Computed values

formula, space group, system, method, remark, result
VBiO3(100) surface, No. 62, 11.2-Å-thick slab, r²SCAN, -, average nearest-neighbor distance 2.010 Å; film thickness (nucleus to nucleus) 10.40 Å; shortest nearest-neighbor distance 1.809 Å
Cd3Tl2Sb3, No. 2, "point defect P_Sb (next to 3 Cd and 1 Sb), 1 of 12 replaced", LDA, doubtful: it includes the strain energy of another functional's geometry, substitutional energy 0.15 eV